A neutral Al-on-In antisite in InGa2AlAs4 [I-4] (32-atom cell) was studied in DFT (r2SCAN), where its mean outward relaxation of the nearest neighbours around the defect equals -0.128 Å and its maximum host-atom displacement Δr$_{max}$ equals 0.130 Å.
The (010) surface of Al$_2$NP [No. 8] (5.2 Å film) was studied in HISS, where its calculated bandgap energy equals 2.0 eV.
Within TM, Hf$_5$ZrSn$_2$Ge [No. 38] is found to have a ΔE$_f$ of -0.6 eV atom⁻¹.
The (311) surface of L12 PdCu$_3$ [No. 221] (6.6 Å film) was studied in DFT (r2SCAN) (remark: doubtful), where its density of states N(E) averaged over approximately E$_F$ ± 0.2 eV equals 0.341 states/eV per atom.